SiO$_{2}$(101) (α-cristobalite, 4.9 single silanols/nm²), reaction O-AlMe2* + Me2NNH2 → O-AlMe(NHNMe2)* + CH4 (co-reactant's ligand exchange; following O-H* + AlMe3 → O-AlMe2* + CH4; the grafted Al is bonded to one O and one OH of the surface), simulation cell of area 1.63 nm² | transition-state theory on HSE06-D3(BJ)//r2SCAN+rVV10 with a ωB97M-V cluster correction (remark: r2SCAN+rVV10 missed its lab check on barriers) | log10 of the rate constant of crossing the barrier in s⁻¹ (from the adsorbed state, 100 °C) -0.1 | log10 of the rate constant of crossing the barrier in s⁻¹ (from the adsorbed state, 200 °C) 2.4 | log10 of the rate constant of crossing the barrier in s⁻¹ (from the adsorbed state, 300 °C) 4.0 | log10 of the rate constant of crossing the barrier in s⁻¹ (from the adsorbed state, 400 °C) 5.2